DFT results

Zr3SeTe5 (P3m1), +1.6% biaxial strain in (0001), no Poisson relaxation; HSE06+D3(BJ); theoretical energy gap 0.00 eV
TiPtRhZn (I-4m2); PBEsol (remark: without LO-TO splitting); ω_max(Γ) 253 cm^-1
BaSb2O6 (P4/mmm), biaxially strained by -2% in the (001) plane; vdW-DF-C09; near-Fermi-level density of states (DOS, window half-width ≈ 0.2 eV) 0.318 states/eV per atom; elastic strain energy 10.40 meV atom⁻¹; average in-plane normal stress (+ tensile, − compressive) -5.661 GPa
Na2InAlSeS3 (P1); GW (G₀W₀@r2SCAN); theoretical energy gap 4.21 eV